First-principles data

Ag2CdSnSe4 (space group Pc)
functional: DFT-r2SCAN
κL along a at 300 K (BTE, r2SCAN): 0.54 W m⁻¹ K⁻¹
component of the lattice thermal conductivity tensor along b at 300 K (DFT-r2SCAN, BTE): 0.52 W m⁻¹ K⁻¹
lattice contribution to the c-axis thermal conductivity at 300 K from Boltzmann transport theory at the r2SCAN level: 0.60 W m⁻¹ K⁻¹
phonon MFP at 50% of cumulative κL at 300 K from the Boltzmann transport equation with r2SCAN: 24.6 nm
average lattice thermal conductivity κL at 300 K without isotope scattering (Boltzmann transport equation, r2SCAN): 0.55 W m⁻¹ K⁻¹
relative weight of four-phonon processes in the scattering of heat-conducting phonons at 300 K (r2SCAN Boltzmann transport): 32.7 %

CsLiBe2I3BrCl2 (space group P1)
functional: r2SCAN+rVV10
ρ: 3.74 g/cc
ΔE vs. competing phases: 18 meV/atom
E_coh per atom: 3.28 eV per atom

AlOF (space group Cmcm), (011) surface
functional: DFT-r2SCAN
E_surf: 1.1 J m-2

Rb3Cu5Se5 (space group C2221)
functional: DFT-PBEsol
E_form: -0.5 eV per atom

SrHfV2WO11 (space group Cc)
functional: DFT-r2SCAN
E_form: -2.9 eV per atom

HgZn2BeSe4 (space group I-42m)
functional: r2SCAN+rVV10
E_form: -0.7 eV per atom

AgTaO3 (space group R-3c)
functional: Meep, on r2SCAN with the gap of HSE06
extinction ratio of the wire grid at 193 nm: 38.7 dB
WGP transmission T (λ = 193 nm): 25 %

LiIrSe2 (space group P-3m1)
functional: r2SCAN+rVV10
total magnetic moment per atom: 0.0 Bohr magnetons per atom

alpha-CuGaO2, temperature: 300, mass of: Ga, mass: 27.0
functional: Boltzmann equation in r2SCAN+U, with Ga's mass set to 27
r2SCAN+U Boltzmann-transport lattice thermal conductivity κ_lat at 300 K, averaged over x, y and z, with the mass of one element artificially changed: 37.33 W m⁻¹ K⁻¹
largest principal value of the r2SCAN+U BTE lattice thermal conductivity tensor at 300 K after mass substitution on one element: 47.78 W m⁻¹ K⁻¹
minimum over directions of the lattice thermal conductivity κl at 300 K from r2SCAN+U Boltzmann transport with mass substitution on one element: 32.10 W m⁻¹ K⁻¹
ratio of κph in the most conductive direction to that in the least conductive at 300 K with one element assigned a different mass (BTE, r2SCAN with Hubbard U): 1.49
average isotopically pure lattice thermal conductivity at 300 K (BTE, r2SCAN+U, atomic mass of one element modified): 37.98 W m⁻¹ K⁻¹
average frequency-normalised phonon broadening at 300 K from Boltzmann transport in r2SCAN+U with a modified mass for one element: 1.91 %

BeAl31As32 (space group P-43m)
functional: r2SCAN, at 300 K with vibrations
r2SCAN volume at 300 K including vibrational effects: 22.86 A^3/atom

RbSnBi (space group I-42d)
functional: DFT-r2SCAN
electronic part of the relative permittivity at the r²SCAN level: 15.09

Pt5Hf4SnS20 (space group C2/m)
functional: r2SCAN+rVV10
volume per atom: 21 A^3/atom

Sc2GaAl5 (space group I4/mmm)
functional: DFT-r2SCAN
theoretical bandgap: 0.0 eV

Ga3AsS3(010) surface (space group Cm)
functional: r2SCAN+rVV10
E_surf: 0.8 J m-2

Mg2HfB6 (space group Cmmm)
functional: DFT-r2SCAN
ħω_p (r²SCAN): 5.00 eV
ρ(300 K) for 8 nm × 8 nm wire from r2SCAN: 19.4 μΩ-cm
ρph(77 K) from Ziman's formula with r2SCAN: 0.54 μΩ-cm
Drude momentum relaxation time at T = 300 K calculated with r²SCAN: 20.9 fs
phonon-limited temperature coefficient of resistivity α (300 K): 0.562 % per K
resistivity anisotropy ρ_max/ρ_min (r2SCAN): 1.87

Li5Ni2Si2 (space group P-3m1)
functional: DFT-r2SCAN
remark: the magnetic order is undecided
total magnetic moment per atom: 0.0 Bohr magnetons per atom